DFT results

TaLa₂LiO₆ (space group R3̄, #148)
functional: r²SCAN
volume per atom: 12.7 Å³/atom

V₃LiO₂N₂ (space group P6₃/mmc, #194)
functional: the learned potential PET-OMATPES, at its own relaxed structure and not DFT's
volume from machine-learning force field relaxation without DFT refinement: 8.30 Å³/atom
formation energy of the structure optimised solely with a machine-learnt potential: -1.946 eV/atom
MLIP E_hull (MLIP-relaxed structure): 1 meV per atom

TiThGeO₆ (space group Cm, #8)
functional: HSE
volume per atom: 12.6 Å³/atom

In2Te3 (space group Cc)
functional: HSEsol
total magnetic moment per atom: 0.00 μB per atom

Rh₃CaB₂ (space group P6/mmm, #191)
functional: r²SCAN
density ρ: 7.88 g/cm³
signed distance to the hull of all other phases (positive above): -10 meV per atom
E_coh: 5.82 eV/atom
DOS at the Fermi level: 0.18 per eV per atom

CaLi₂Ge (space group Pnnm, #58)
functional: HSE
volume per atom: 21.4 Å³/atom

ReTiCa₂O₆ (space group C2/m, #12)
functional: r²SCAN
total magnetic moment per atom: 0.00 μB per atom

CdNa₂F₄ (space group I4̄2d, #122)
functional: r²SCAN
volume per atom: 11.9 Å³/atom

Li₃BO₃ (space group P2₁/c, #14)
functional: r2SCAN+rVV10
ΔEf: -2.44 eV/atom

TaPbSe₂ (space group P6̄m2, #187)
functional: r2SCAN+rVV10
ΔEf: -0.77 eV/atom

Ca₂BaF₆ (space group P6₃/mcm, #193)
functional: r²SCAN
volume per atom: 18.6 Å³/atom

Pt₃K₂S₄ (space group Fddd, #70)
functional: GGA-PBEsol
total magnetic moment per atom: 0.00 μB per atom

Pb₂Rh₃K (space group P6/mmm, #191)
functional: r²SCAN
computed band gap: 0.00 eV

Gd3MoO6 (space group Ia-3)
functional: a learned potential, on a structure that the potential relaxed and DFT didn't
V_MLIP (MLIP-relaxed geometry, not DFT-relaxed): 14.54 Å³/atom
MLIP formation energy (MLIP-relaxed structure, no DFT relaxation): -3.209 eV/atom
MLIP energy above competing phases (MLIP-relaxed structure, no DFT relaxation): 161 meV per atom

La(OH)₃·H₂O (space group P1, #1)
functional: r2SCAN+D4
density ρ: 3.62 g/cm³

VTiN₂ (space group P6₃/mmc, #194)
functional: r²SCAN
maximum local moment m_max: 0.84 Bohr magnetons
saturation magnetization: 0.00 T
magnitude of the spin polarisation P at the Fermi energy: 0.0 %
energy by which FM order is favored over the best competing order: -32 meV per magnetic atom